compound & symmetry & system & functional & vacuum work function [eV] \\
\hline
tetragonal Pd$_5$Zn$_2$Al intermetallic & I4/mmm & (100) surface, 4.0 Å film & DFT-PBEsol & 4.70 \\
γ′-AlNi$_3$(311) surface & - & 6.4 Å film & vdW-DF2 & 4.84 \\